Sc₂Zr₈O₁₉ (space group #115) | r²SCAN | static relative permittivity: 46.1